Computed values

Formula  System  Functional  Remark  Δlog₁₀(uptake rate) at 400 °C (bare Si minus Al$_{2}$O$_{3}$)  Δlog₁₀(uptake rate) at 500 °C (bare Si minus Al$_{2}$O$_{3}$)  Δlog₁₀(uptake rate) at 600 °C (bare Si minus Al$_{2}$O$_{3}$)
bare Si(100), with buckled dimers (p(2×2)) versus amorphous Al2O3 with 7.2 OH per nm²  initial uptake of SiCl4 with no inhibitor, precursor at 10 Pa  transition-state theory on r²SCAN+rVV10 (no better than guessing on published processes)  this method missed its lab check on sticking probabilities; first steps on ideal surfaces, not a film's selectivity; one patch of a glass that a learned potential made; the slab has a lower form; this approach missed its lab check on selectivity; uptake on Al2O3 may be too high; uptake on bare Si may be too low  -3.3  -2.9  -2.5